Relaxed structures from a DFT study of SiMe3Cl adsorbed on bare TaC(100)

They can include metastable forms and reference structures, such as a clean host or a free molecule. Learned potentials proposed many of the starting structures, and made any amorphous part.

A slab (C55ClH9SiTa52), relaxed in r2SCAN+rVV10 with the first 52 atoms held:
118
Lattice="11.3545 0 0 0 11.3545 0 0 0 28" pbc="T T F"
C 0 0 5
Ta 2.184 0.437 5
C 4.367 0.873 5
Ta 6.551 1.31 5
C 8.734 1.747 5
Ta 10.918 2.184 5
C 1.747 2.62 5
Ta 3.93 3.057 5
C 6.114 3.494 5
Ta 8.298 3.93 5
C 10.481 4.367 5
Ta 1.31 4.804 5
C 3.494 5.241 5
Ta 5.677 5.677 5
C 7.861 6.114 5
Ta 10.044 6.551 5
C 0.873 6.987 5
Ta 3.057 7.424 5
C 5.241 7.861 5
Ta 7.424 8.298 5
C 9.608 8.734 5
Ta 0.437 9.171 5
C 2.62 9.608 5
Ta 4.804 10.044 5
C 6.987 10.481 5
Ta 9.171 10.918 5
Ta 0 0 7.227
C 2.184 0.437 7.227
Ta 4.367 0.873 7.227
C 6.551 1.31 7.227
Ta 8.734 1.747 7.227
C 10.918 2.184 7.227
Ta 1.747 2.62 7.227
C 3.93 3.057 7.227
Ta 6.114 3.494 7.227
C 8.298 3.93 7.227
Ta 10.481 4.367 7.227
C 1.31 4.804 7.227
Ta 3.494 5.241 7.227
C 5.677 5.677 7.227
Ta 7.861 6.114 7.227
C 10.044 6.551 7.227
Ta 0.873 6.987 7.227
C 3.057 7.424 7.227
Ta 5.241 7.861 7.227
C 7.424 8.298 7.227
Ta 9.608 8.734 7.227
C 0.437 9.171 7.227
Ta 2.62 9.608 7.227
C 4.804 10.044 7.227
Ta 6.987 10.481 7.227
C 9.171 10.918 7.227
Ta 2.181 0.437 9.393
Ta 6.549 1.312 9.387
Ta 10.92 2.175 9.389
Ta 3.931 3.057 9.387
Ta 8.297 3.934 9.384
Ta 1.311 4.801 9.388
Ta 5.675 5.676 9.388
Ta 10.039 6.576 9.402
Ta 3.054 7.423 9.384
Ta 7.447 8.303 9.402
Ta 0.413 9.171 9.407
Ta 4.806 10.045 9.383
Ta 9.181 10.896 9.412
C 0.002 -0.001 9.463
C 4.367 0.872 9.476
C 8.735 1.744 9.472
C 1.746 2.62 9.475
C 6.115 3.494 9.475
C 10.48 4.37 9.477
C 3.493 5.241 9.475
C 7.859 6.115 9.475
C 0.873 6.987 9.476
C 5.244 7.862 9.476
C 9.607 8.735 9.455
C 2.617 9.605 9.476
C 6.988 10.483 9.474
Ta 0.007 0.005 11.537
Ta 4.364 0.873 11.539
Ta 8.732 1.75 11.531
Ta 1.749 2.625 11.537
Ta 6.112 3.491 11.538
Ta 10.48 4.369 11.539
Ta 3.497 5.241 11.537
Ta 7.855 6.108 11.536
Ta 0.879 6.982 11.538
Ta 5.242 7.861 11.537
Ta 2.624 9.604 11.536
Ta 6.98 10.485 11.535
Ta 9.606 8.737 11.582
C 2.186 0.436 11.72
C 6.551 1.312 11.721
C 10.917 2.186 11.717
C 3.93 3.057 11.72
C 8.297 3.931 11.717
C 1.31 4.803 11.718
C 5.677 5.677 11.719
C 10.046 6.543 11.707
C 3.058 7.423 11.717
C 7.416 8.296 11.705
C 0.446 9.171 11.708
C 4.804 10.044 11.719
C 9.168 10.925 11.717
H 10.806 0.617 14.032
H 7.91 0.109 14.348
Cl 9.619 8.504 14.387
H 0.606 10.673 14.463
C 11.151 11.307 14.835
C 8.104 11.149 15.377
Si 9.744 10.297 15.51
H 0.215 0.602 15.61
H 7.288 10.497 15.696
H 8.089 0.69 16.005
C 10.096 9.705 17.235
H 11.046 9.169 17.281
H 9.311 9.036 17.592
H 10.154 10.555 17.919

A slab (C55ClH9SiTa52), relaxed in r2SCAN+rVV10 with the first 52 atoms held:
118
Lattice="11.3545 0 0 0 11.3545 0 0 0 28" pbc="T T F"
C 0 0 5
Ta 2.184 0.437 5
C 4.367 0.873 5
Ta 6.551 1.31 5
C 8.734 1.747 5
Ta 10.918 2.184 5
C 1.747 2.62 5
Ta 3.93 3.057 5
C 6.114 3.494 5
Ta 8.298 3.93 5
C 10.481 4.367 5
Ta 1.31 4.804 5
C 3.494 5.241 5
Ta 5.677 5.677 5
C 7.861 6.114 5
Ta 10.044 6.551 5
C 0.873 6.987 5
Ta 3.057 7.424 5
C 5.241 7.861 5
Ta 7.424 8.298 5
C 9.608 8.734 5
Ta 0.437 9.171 5
C 2.62 9.608 5
Ta 4.804 10.044 5
C 6.987 10.481 5
Ta 9.171 10.918 5
Ta 0 0 7.227
C 2.184 0.437 7.227
Ta 4.367 0.873 7.227
C 6.551 1.31 7.227
Ta 8.734 1.747 7.227
C 10.918 2.184 7.227
Ta 1.747 2.62 7.227
C 3.93 3.057 7.227
Ta 6.114 3.494 7.227
C 8.298 3.93 7.227
Ta 10.481 4.367 7.227
C 1.31 4.804 7.227
Ta 3.494 5.241 7.227
C 5.677 5.677 7.227
Ta 7.861 6.114 7.227
C 10.044 6.551 7.227
Ta 0.873 6.987 7.227
C 3.057 7.424 7.227
Ta 5.241 7.861 7.227
C 7.424 8.298 7.227
Ta 9.608 8.734 7.227
C 0.437 9.171 7.227
Ta 2.62 9.608 7.227
C 4.804 10.044 7.227
Ta 6.987 10.481 7.227
C 9.171 10.918 7.227
Ta 2.159 0.438 9.409
Ta 6.553 1.311 9.383
Ta 10.929 2.163 9.413
Ta 3.927 3.057 9.394
Ta 8.297 3.933 9.387
Ta 1.313 4.794 9.391
Ta 5.678 5.677 9.387
Ta 10.045 6.554 9.384
Ta 3.058 7.421 9.387
Ta 7.422 8.296 9.387
Ta 0.432 9.196 9.402
Ta 4.801 10.043 9.383
Ta 9.194 10.923 9.402
C 0 0.001 9.456
C 4.364 0.871 9.475
C 8.735 1.749 9.475
C 1.749 2.619 9.46
C 6.114 3.492 9.476
C 10.482 4.365 9.473
C 3.494 5.24 9.475
C 7.862 6.114 9.475
C 0.873 6.99 9.477
C 5.24 7.862 9.475
C 9.607 8.735 9.475
C 2.62 9.607 9.476
C 6.991 10.483 9.476
Ta 4.372 0.869 11.535
Ta 8.727 1.751 11.536
Ta 1.755 2.625 11.538
Ta 6.112 3.494 11.539
Ta 10.478 4.371 11.532
Ta 3.497 5.246 11.536
Ta 7.859 6.112 11.538
Ta 0.873 6.989 11.539
Ta 5.244 7.862 11.537
Ta 9.602 8.729 11.537
Ta 2.626 9.603 11.538
Ta 6.989 10.481 11.537
Ta 11.353 0.003 11.582
C 2.193 0.437 11.709
C 6.551 1.31 11.718
C 10.915 2.191 11.717
C 3.934 3.057 11.717
C 8.298 3.932 11.721
C 1.31 4.807 11.717
C 5.678 5.677 11.72
C 10.044 6.551 11.717
C 3.058 7.424 11.718
C 7.424 8.298 11.719
C 0.438 9.164 11.709
C 4.805 10.043 11.717
C 9.163 10.917 11.705
H 1.294 3.271 13.998
H 2.398 1.886 14.299
H 9.759 2.824 14.396
Cl 11.342 11.164 14.393
C 1.657 2.554 14.747
C 9.994 2.533 15.424
Si 0.242 1.605 15.491
H 2.171 3.15 15.507
H 9.166 1.938 15.812
H 10.067 3.448 16.019
H 1.578 0.434 17.206
C 0.652 1.011 17.203
H 11.212 0.381 17.606
H 0.782 1.865 17.873

A slab (C55ClH9SiTa52), relaxed in r2SCAN+rVV10 with the first 52 atoms held:
118
Lattice="11.3545 0 0 0 11.3545 0 0 0 28" pbc="T T F"
C 0 0 5
Ta 2.184 0.437 5
C 4.367 0.873 5
Ta 6.551 1.31 5
C 8.734 1.747 5
Ta 10.918 2.184 5
C 1.747 2.62 5
Ta 3.93 3.057 5
C 6.114 3.494 5
Ta 8.298 3.93 5
C 10.481 4.367 5
Ta 1.31 4.804 5
C 3.494 5.241 5
Ta 5.677 5.677 5
C 7.861 6.114 5
Ta 10.044 6.551 5
C 0.873 6.987 5
Ta 3.057 7.424 5
C 5.241 7.861 5
Ta 7.424 8.298 5
C 9.608 8.734 5
Ta 0.437 9.171 5
C 2.62 9.608 5
Ta 4.804 10.044 5
C 6.987 10.481 5
Ta 9.171 10.918 5
Ta 0 0 7.227
C 2.184 0.437 7.227
Ta 4.367 0.873 7.227
C 6.551 1.31 7.227
Ta 8.734 1.747 7.227
C 10.918 2.184 7.227
Ta 1.747 2.62 7.227
C 3.93 3.057 7.227
Ta 6.114 3.494 7.227
C 8.298 3.93 7.227
Ta 10.481 4.367 7.227
C 1.31 4.804 7.227
Ta 3.494 5.241 7.227
C 5.677 5.677 7.227
Ta 7.861 6.114 7.227
C 10.044 6.551 7.227
Ta 0.873 6.987 7.227
C 3.057 7.424 7.227
Ta 5.241 7.861 7.227
C 7.424 8.298 7.227
Ta 9.608 8.734 7.227
C 0.437 9.171 7.227
Ta 2.62 9.608 7.227
C 4.804 10.044 7.227
Ta 6.987 10.481 7.227
C 9.171 10.918 7.227
Ta 2.186 0.438 9.388
Ta 6.55 1.313 9.388
Ta 10.918 2.18 9.384
Ta 3.93 3.057 9.387
Ta 8.296 3.939 9.389
Ta 1.311 4.801 9.386
Ta 5.682 5.677 9.395
Ta 10.033 6.572 9.409
Ta 3.055 7.424 9.383
Ta 7.448 8.297 9.413
Ta 0.414 9.165 9.404
Ta 4.806 10.046 9.384
Ta 9.176 10.893 9.4
C 0.001 -0.001 9.475
C 4.368 0.873 9.475
C 8.736 1.744 9.477
C 1.746 2.62 9.475
C 6.115 3.494 9.475
C 10.48 4.37 9.475
C 3.494 5.242 9.476
C 7.86 6.114 9.461
C 0.872 6.985 9.476
C 5.244 7.863 9.473
C 9.608 8.734 9.456
C 2.616 9.606 9.476
C 6.988 10.482 9.474
Ta 0.005 0.006 11.536
Ta 4.364 0.872 11.538
Ta 8.736 1.747 11.539
Ta 1.749 2.622 11.537
Ta 6.112 3.488 11.537
Ta 10.484 4.364 11.535
Ta 3.496 5.24 11.538
Ta 7.856 6.107 11.538
Ta 0.879 6.981 11.538
Ta 5.236 7.865 11.532
Ta 2.618 9.607 11.538
Ta 6.983 10.489 11.536
Ta 9.606 8.735 11.582
C 2.184 0.437 11.718
C 6.551 1.311 11.72
C 10.918 2.183 11.717
C 3.93 3.057 11.72
C 8.298 3.929 11.717
C 1.311 4.802 11.718
C 5.674 5.677 11.718
C 10.048 6.542 11.709
C 3.057 7.424 11.718
C 7.417 8.298 11.717
C 0.444 9.172 11.708
C 4.803 10.045 11.72
C 9.169 10.926 11.704
H 7.084 6.337 14.012
H 8.771 5.827 14.344
Cl 9.805 8.827 14.392
H 6.418 9.196 14.379
C 7.87 6.273 14.775
C 6.777 9.101 15.408
H 7.498 5.585 15.541
Si 8.225 7.949 15.499
H 7.032 10.097 15.776
H 5.95 8.717 16.013
H 9.792 7.16 17.236
C 8.919 7.814 17.216
H 9.217 8.791 17.602
H 8.169 7.397 17.893

A slab (C55ClH9SiTa52), relaxed in r2SCAN+rVV10 with the first 52 atoms held:
118
Lattice="11.3545 0 0 0 11.3545 0 0 0 28" pbc="T T F"
C 0 0 5
Ta 2.184 0.437 5
C 4.367 0.873 5
Ta 6.551 1.31 5
C 8.734 1.747 5
Ta 10.918 2.184 5
C 1.747 2.62 5
Ta 3.93 3.057 5
C 6.114 3.494 5
Ta 8.298 3.93 5
C 10.481 4.367 5
Ta 1.31 4.804 5
C 3.494 5.241 5
Ta 5.677 5.677 5
C 7.861 6.114 5
Ta 10.044 6.551 5
C 0.873 6.987 5
Ta 3.057 7.424 5
C 5.241 7.861 5
Ta 7.424 8.298 5
C 9.608 8.734 5
Ta 0.437 9.171 5
C 2.62 9.608 5
Ta 4.804 10.044 5
C 6.987 10.481 5
Ta 9.171 10.918 5
Ta 0 0 7.227
C 2.184 0.437 7.227
Ta 4.367 0.873 7.227
C 6.551 1.31 7.227
Ta 8.734 1.747 7.227
C 10.918 2.184 7.227
Ta 1.747 2.62 7.227
C 3.93 3.057 7.227
Ta 6.114 3.494 7.227
C 8.298 3.93 7.227
Ta 10.481 4.367 7.227
C 1.31 4.804 7.227
Ta 3.494 5.241 7.227
C 5.677 5.677 7.227
Ta 7.861 6.114 7.227
C 10.044 6.551 7.227
Ta 0.873 6.987 7.227
C 3.057 7.424 7.227
Ta 5.241 7.861 7.227
C 7.424 8.298 7.227
Ta 9.608 8.734 7.227
C 0.437 9.171 7.227
Ta 2.62 9.608 7.227
C 4.804 10.044 7.227
Ta 6.987 10.481 7.227
C 9.171 10.918 7.227
Ta 2.183 0.437 9.388
Ta 6.549 1.321 9.394
Ta 10.918 2.182 9.385
Ta 3.939 3.06 9.396
Ta 8.285 3.938 9.405
Ta 1.31 4.804 9.383
Ta 5.69 5.67 9.405
Ta 10.036 6.548 9.396
Ta 3.057 7.426 9.385
Ta 7.426 8.286 9.394
Ta 0.438 9.171 9.388
Ta 4.804 10.047 9.386
Ta 9.171 10.915 9.386
C -0.001 0 9.475
C 4.367 0.874 9.475
C 8.734 1.747 9.475
C 1.749 2.622 9.476
C 6.113 3.494 9.461
C 10.48 4.365 9.475
C 3.495 5.243 9.475
C 7.862 6.114 9.461
C 0.872 6.986 9.476
C 5.241 7.86 9.475
C 9.608 8.734 9.475
C 2.621 9.608 9.475
C 6.987 10.481 9.477
Ta 0.002 0.001 11.537
Ta 4.365 0.869 11.537
Ta 8.739 1.742 11.536
Ta 1.749 2.62 11.538
Ta 6.111 3.49 11.548
Ta 10.486 4.362 11.536
Ta 3.488 5.245 11.536
Ta 7.864 6.117 11.548
Ta 0.871 6.988 11.538
Ta 5.236 7.865 11.536
Ta 9.61 8.738 11.537
Ta 2.618 9.607 11.537
Ta 6.987 10.481 11.54
C 2.183 0.437 11.717
C 6.551 1.307 11.713
C 10.919 2.182 11.715
C 3.927 3.057 11.713
C 8.302 3.927 11.713
C 1.31 4.804 11.717
C 5.673 5.68 11.715
C 10.048 6.551 11.714
C 3.056 7.425 11.717
C 7.423 8.301 11.714
C 0.437 9.171 11.717
C 4.803 10.045 11.717
C 9.171 10.917 11.716
H 6.91 3.056 14.127
H 5.369 3.986 14.072
H 8.568 5.545 14.126
H 7.116 6.609 14.072
C 6.129 3.538 14.727
C 7.823 6.081 14.726
H 5.635 2.757 15.309
H 8.354 6.837 15.308
Si 6.88 4.873 15.785
H 4.862 6.218 16.164
C 5.595 5.73 16.813
Cl 8.246 3.964 17.055
H 5.063 5.024 17.452
H 6.043 6.494 17.451

A slab (C55ClH9SiTa52), relaxed in r2SCAN+rVV10 with the first 52 atoms held:
118
Lattice="11.3545 0 0 0 11.3545 0 0 0 28" pbc="T T F"
C 0 0 5
Ta 2.184 0.437 5
C 4.367 0.873 5
Ta 6.551 1.31 5
C 8.734 1.747 5
Ta 10.918 2.184 5
C 1.747 2.62 5
Ta 3.93 3.057 5
C 6.114 3.494 5
Ta 8.298 3.93 5
C 10.481 4.367 5
Ta 1.31 4.804 5
C 3.494 5.241 5
Ta 5.677 5.677 5
C 7.861 6.114 5
Ta 10.044 6.551 5
C 0.873 6.987 5
Ta 3.057 7.424 5
C 5.241 7.861 5
Ta 7.424 8.298 5
C 9.608 8.734 5
Ta 0.437 9.171 5
C 2.62 9.608 5
Ta 4.804 10.044 5
C 6.987 10.481 5
Ta 9.171 10.918 5
Ta 0 0 7.227
C 2.184 0.437 7.227
Ta 4.367 0.873 7.227
C 6.551 1.31 7.227
Ta 8.734 1.747 7.227
C 10.918 2.184 7.227
Ta 1.747 2.62 7.227
C 3.93 3.057 7.227
Ta 6.114 3.494 7.227
C 8.298 3.93 7.227
Ta 10.481 4.367 7.227
C 1.31 4.804 7.227
Ta 3.494 5.241 7.227
C 5.677 5.677 7.227
Ta 7.861 6.114 7.227
C 10.044 6.551 7.227
Ta 0.873 6.987 7.227
C 3.057 7.424 7.227
Ta 5.241 7.861 7.227
C 7.424 8.298 7.227
Ta 9.608 8.734 7.227
C 0.437 9.171 7.227
Ta 2.62 9.608 7.227
C 4.804 10.044 7.227
Ta 6.987 10.481 7.227
C 9.171 10.918 7.227
Ta 2.201 0.44 9.403
Ta 10.896 2.179 9.4
Ta 3.98 3.053 9.405
Ta 8.258 3.9 9.4
Ta 1.319 4.81 9.378
Ta 5.687 5.631 9.401
Ta 10.053 6.55 9.383
Ta 3.045 7.431 9.38
Ta 7.421 8.32 9.398
Ta 0.435 9.168 9.379
Ta 4.826 10.074 9.4
C 6.983 10.488 9.444
Ta 9.139 10.919 9.406
C 11.352 0 9.473
C 4.369 0.879 9.468
C 8.732 1.741 9.468
C 1.75 2.623 9.47
C 6.118 3.484 9.477
C 10.474 4.365 9.47
C 3.496 5.239 9.467
C 7.864 6.112 9.469
C 0.873 6.987 9.469
C 5.239 7.855 9.463
C 9.607 8.736 9.466
C 2.627 9.611 9.472
Ta 6.548 1.324 9.559
Ta 1.72 2.634 11.529
Ta 10.487 4.388 11.528
Ta 3.472 5.248 11.529
Ta 7.876 6.138 11.529
Ta 0.875 6.988 11.533
Ta 5.226 7.833 11.517
Ta 9.631 8.726 11.525
Ta 2.62 9.593 11.534
Ta 0.02 11.345 11.535
Ta 4.298 0.878 11.56
Ta 8.8 1.761 11.558
Ta 6.993 10.403 11.565
C 2.179 0.439 11.733
C 10.921 2.185 11.73
C 3.915 3.065 11.678
Ta 6.105 3.574 11.7
C 8.313 3.939 11.679
C 1.311 4.807 11.71
C 5.671 5.707 11.666
C 10.048 6.549 11.711
C 3.055 7.428 11.711
C 7.426 8.284 11.707
C 0.436 9.169 11.712
C 4.791 10.04 11.692
C 9.184 10.91 11.696
C 6.556 1.291 11.923
Si 6.643 0.857 13.765
H 6.302 9.58 14.04
H 4.293 1.751 14.142
H 8.04 9.992 14.111
H 8.435 2.611 14.17
Cl 6.021 3.907 14.157
C 7.027 10.369 14.248
H 4.442 0.007 14.547
H 9.001 0.949 14.545
C 4.942 0.981 14.571
C 8.152 1.638 14.584
H 6.929 10.555 15.326
H 5.056 1.266 15.622
H 7.936 1.831 15.639

A slab (C55ClH9SiTa52), relaxed in r2SCAN+rVV10 with the first 52 atoms held:
118
Lattice="11.3545 0 0 0 11.3545 0 0 0 28" pbc="T T F"
C 0 0 5
Ta 2.184 0.437 5
C 4.367 0.873 5
Ta 6.551 1.31 5
C 8.734 1.747 5
Ta 10.918 2.184 5
C 1.747 2.62 5
Ta 3.93 3.057 5
C 6.114 3.494 5
Ta 8.298 3.93 5
C 10.481 4.367 5
Ta 1.31 4.804 5
C 3.494 5.241 5
Ta 5.677 5.677 5
C 7.861 6.114 5
Ta 10.044 6.551 5
C 0.873 6.987 5
Ta 3.057 7.424 5
C 5.241 7.861 5
Ta 7.424 8.298 5
C 9.608 8.734 5
Ta 0.437 9.171 5
C 2.62 9.608 5
Ta 4.804 10.044 5
C 6.987 10.481 5
Ta 9.171 10.918 5
Ta 0 0 7.227
C 2.184 0.437 7.227
Ta 4.367 0.873 7.227
C 6.551 1.31 7.227
Ta 8.734 1.747 7.227
C 10.918 2.184 7.227
Ta 1.747 2.62 7.227
C 3.93 3.057 7.227
Ta 6.114 3.494 7.227
C 8.298 3.93 7.227
Ta 10.481 4.367 7.227
C 1.31 4.804 7.227
Ta 3.494 5.241 7.227
C 5.677 5.677 7.227
Ta 7.861 6.114 7.227
C 10.044 6.551 7.227
Ta 0.873 6.987 7.227
C 3.057 7.424 7.227
Ta 5.241 7.861 7.227
C 7.424 8.298 7.227
Ta 9.608 8.734 7.227
C 0.437 9.171 7.227
Ta 2.62 9.608 7.227
C 4.804 10.044 7.227
Ta 6.987 10.481 7.227
C 9.171 10.918 7.227
Ta 2.184 0.455 9.394
Ta 6.544 1.31 9.385
Ta 10.938 2.195 9.402
C 1.742 2.63 9.447
Ta 8.288 3.924 9.392
Ta 1.331 4.83 9.432
C 3.494 5.239 9.45
Ta 5.651 5.665 9.394
Ta 10.092 6.562 9.393
Ta 3.017 7.391 9.417
Ta 7.435 8.301 9.377
Ta 0.445 9.133 9.394
Ta 4.807 10.052 9.392
Ta 9.166 10.92 9.384
C 4.363 0.872 9.463
C 8.739 1.747 9.469
Ta 3.914 3.063 9.467
C 6.113 3.492 9.464
C 10.483 4.372 9.469
C 7.864 6.115 9.47
C 0.877 6.982 9.487
C 5.237 7.858 9.467
C 9.611 8.735 9.471
C 2.622 9.606 9.473
C 6.988 10.48 9.47
C 0.003 11.347 9.468
Ta 4.383 0.809 11.528
Ta 8.754 1.737 11.533
Ta 6.186 3.496 11.527
Ta 10.454 4.376 11.533
Ta 7.859 6.127 11.526
Ta 5.259 7.883 11.525
Ta 9.601 8.737 11.534
Ta 2.62 9.596 11.535
Ta 7.004 10.48 11.533
Ta 11.349 11.334 11.525
Ta 1.679 2.599 11.552
Ta 3.498 5.302 11.561
C 2.184 0.43 11.704
C 6.553 1.305 11.703
C 10.914 2.181 11.719
C 8.297 3.93 11.73
C 1.31 4.796 11.682
C 5.687 5.677 11.698
C 10.031 6.549 11.678
Ta 0.848 6.993 11.74
C 3.072 7.43 11.698
C 7.427 8.295 11.71
C 0.434 9.185 11.677
C 4.807 10.043 11.729
C 9.172 10.917 11.713
C 3.946 3.042 11.917
H 1.074 2.751 13.828
Si 3.68 3.216 13.767
H 3.189 5.808 13.853
Cl 0.81 7.011 14.173
C 2.012 2.529 14.366
C 3.769 5.013 14.357
H 2.057 1.45 14.516
H 4.801 5.351 14.453
H 4.957 1.217 14.564
H 5.977 2.65 14.592
C 4.96 2.291 14.78
H 1.84 3.009 15.336
H 3.308 5.018 15.351
H 4.749 2.416 15.847

A slab (C55ClH9SiTa52), relaxed in r2SCAN+rVV10 with the first 52 atoms held:
118
Lattice="11.3545 0 0 0 11.3545 0 0 0 28" pbc="T T F"
C 0 0 5
Ta 2.184 0.437 5
C 4.367 0.873 5
Ta 6.551 1.31 5
C 8.734 1.747 5
Ta 10.918 2.184 5
C 1.747 2.62 5
Ta 3.93 3.057 5
C 6.114 3.494 5
Ta 8.298 3.93 5
C 10.481 4.367 5
Ta 1.31 4.804 5
C 3.494 5.241 5
Ta 5.677 5.677 5
C 7.861 6.114 5
Ta 10.044 6.551 5
C 0.873 6.987 5
Ta 3.057 7.424 5
C 5.241 7.861 5
Ta 7.424 8.298 5
C 9.608 8.734 5
Ta 0.437 9.171 5
C 2.62 9.608 5
Ta 4.804 10.044 5
C 6.987 10.481 5
Ta 9.171 10.918 5
Ta 0 0 7.227
C 2.184 0.437 7.227
Ta 4.367 0.873 7.227
C 6.551 1.31 7.227
Ta 8.734 1.747 7.227
C 10.918 2.184 7.227
Ta 1.747 2.62 7.227
C 3.93 3.057 7.227
Ta 6.114 3.494 7.227
C 8.298 3.93 7.227
Ta 10.481 4.367 7.227
C 1.31 4.804 7.227
Ta 3.494 5.241 7.227
C 5.677 5.677 7.227
Ta 7.861 6.114 7.227
C 10.044 6.551 7.227
Ta 0.873 6.987 7.227
C 3.057 7.424 7.227
Ta 5.241 7.861 7.227
C 7.424 8.298 7.227
Ta 9.608 8.734 7.227
C 0.437 9.171 7.227
Ta 2.62 9.608 7.227
C 4.804 10.044 7.227
Ta 6.987 10.481 7.227
C 9.171 10.918 7.227
C 0.002 0.004 9.444
Ta 6.55 1.305 9.393
Ta 10.923 2.159 9.399
Ta 3.923 3.092 9.399
Ta 8.29 3.932 9.377
Ta 1.357 4.812 9.4
Ta 5.633 5.667 9.397
Ta 10.047 6.555 9.374
Ta 3.062 7.401 9.413
Ta 7.427 8.3 9.381
Ta 0.452 9.204 9.422
C 2.622 9.593 9.443
Ta 4.776 10.037 9.395
Ta 9.196 10.925 9.405
Ta 2.172 0.419 9.459
C 4.367 0.878 9.464
C 8.734 1.751 9.468
C 1.749 2.62 9.468
C 6.112 3.492 9.472
C 10.487 4.366 9.47
C 3.493 5.243 9.484
C 7.855 6.114 9.468
C 0.87 6.993 9.471
C 5.244 7.861 9.471
C 9.611 8.734 9.471
C 6.986 10.48 9.471
Ta 4.436 0.888 11.524
Ta 8.713 1.763 11.531
Ta 1.737 2.682 11.528
Ta 6.12 3.507 11.535
Ta 10.466 4.368 11.526
Ta 7.867 6.112 11.526
Ta 0.851 6.971 11.533
Ta 5.272 7.861 11.532
Ta 9.599 8.714 11.533
Ta 7.003 10.476 11.535
Ta 2.635 9.547 11.551
Ta 11.285 11.347 11.553
C 6.55 1.311 11.731
C 10.917 2.193 11.704
C 3.937 3.046 11.668
C 8.299 3.933 11.71
C 1.297 4.801 11.695
Ta 3.503 5.261 11.742
C 5.691 5.679 11.684
C 10.043 6.551 11.708
C 3.056 7.433 11.682
C 7.425 8.296 11.714
C 0.433 9.169 11.715
C 4.809 10.044 11.704
C 9.167 10.919 11.728
C 2.195 0.455 11.91
Si 2.069 0.17 13.761
H 2.574 8.895 13.801
H 10.828 11.087 13.874
Cl 3.495 5.256 14.173
C 2.75 9.842 14.34
C 0.281 0.277 14.393
H 11.317 1.315 14.495
H 4.114 1.38 14.529
H 3.824 9.909 14.52
H 2.731 2.458 14.577
C 3.041 1.423 14.755
H 2.253 9.654 15.298
H 0.283 11.173 15.388
H 2.926 1.216 15.824

A slab (C55ClH9SiTa52), relaxed in rev-vdW-DF2 with the first 52 atoms held:
118
Lattice="11.3795 0 0 0 11.3795 0 0 0 28.0616" pbc="T T F"
C 0 0 5.011
Ta 2.189 0.438 5.011
C 4.377 0.875 5.011
Ta 6.565 1.313 5.011
C 8.753 1.751 5.011
Ta 10.942 2.189 5.011
C 1.751 2.626 5.011
Ta 3.939 3.064 5.011
C 6.128 3.502 5.011
Ta 8.316 3.939 5.011
C 10.504 4.377 5.011
Ta 1.313 4.815 5.011
C 3.502 5.253 5.011
Ta 5.69 5.69 5.011
C 7.878 6.128 5.011
Ta 10.066 6.565 5.011
C 0.875 7.002 5.011
Ta 3.064 7.44 5.011
C 5.253 7.878 5.011
Ta 7.44 8.316 5.011
C 9.629 8.753 5.011
Ta 0.438 9.191 5.011
C 2.626 9.629 5.011
Ta 4.815 10.066 5.011
C 7.002 10.504 5.011
Ta 9.191 10.942 5.011
Ta 0 0 7.243
C 2.189 0.438 7.243
Ta 4.377 0.875 7.243
C 6.565 1.313 7.243
Ta 8.753 1.751 7.243
C 10.942 2.189 7.243
Ta 1.751 2.626 7.243
C 3.939 3.064 7.243
Ta 6.128 3.502 7.243
C 8.316 3.939 7.243
Ta 10.504 4.377 7.243
C 1.313 4.815 7.243
Ta 3.502 5.253 7.243
C 5.69 5.69 7.243
Ta 7.878 6.128 7.243
C 10.066 6.565 7.243
Ta 0.875 7.002 7.243
C 3.064 7.44 7.243
Ta 5.253 7.878 7.243
C 7.44 8.316 7.243
Ta 9.629 8.753 7.243
C 0.438 9.191 7.243
Ta 2.626 9.629 7.243
C 4.815 10.066 7.243
Ta 7.002 10.504 7.243
C 9.191 10.942 7.243
Ta 2.188 0.438 9.415
Ta 6.564 1.315 9.412
Ta 10.943 2.183 9.412
Ta 3.939 3.063 9.412
Ta 8.316 3.941 9.409
Ta 1.313 4.812 9.412
Ta 5.688 5.689 9.412
Ta 10.062 6.586 9.425
Ta 3.062 7.44 9.409
Ta 7.46 8.32 9.424
Ta 0.417 9.19 9.428
Ta 4.816 10.067 9.408
Ta 9.198 10.923 9.432
C 0.002 -0.001 9.485
C 4.376 0.874 9.497
C 8.755 1.748 9.493
C 1.75 2.626 9.495
C 6.128 3.502 9.496
C 10.503 4.38 9.498
C 3.501 5.253 9.495
C 7.877 6.128 9.496
C 0.875 7.002 9.496
C 5.255 7.879 9.497
C 9.629 8.754 9.476
C 2.623 9.627 9.496
C 7.003 10.506 9.495
Ta 0.006 0.005 11.562
Ta 4.374 0.875 11.569
Ta 8.752 1.754 11.562
Ta 1.753 2.63 11.566
Ta 6.126 3.499 11.567
Ta 10.503 4.378 11.569
Ta 3.504 5.252 11.567
Ta 7.872 6.122 11.566
Ta 0.881 6.998 11.567
Ta 5.253 7.878 11.567
Ta 9.628 8.756 11.608
Ta 2.629 9.626 11.566
Ta 6.995 10.508 11.564
C 2.19 0.438 11.743
C 6.565 1.314 11.744
C 10.942 2.19 11.742
C 3.939 3.064 11.744
C 8.315 3.939 11.741
C 1.313 4.814 11.742
C 5.689 5.69 11.742
C 10.068 6.558 11.732
C 3.064 7.44 11.741
C 7.433 8.315 11.73
C 0.445 9.192 11.733
C 4.814 10.067 11.743
C 9.189 10.948 11.741
H 10.854 0.555 14.1
H 7.92 0.087 14.422
Cl 9.638 8.5 14.421
H 0.646 10.68 14.646
C 11.175 11.308 14.953
C 8.107 11.142 15.458
Si 9.754 10.281 15.595
H 0.152 0.623 15.732
H 7.282 10.485 15.771
H 8.095 0.661 16.097
C 10.088 9.64 17.317
H 11.043 9.097 17.358
H 9.291 8.961 17.651
H 10.142 10.481 18.026
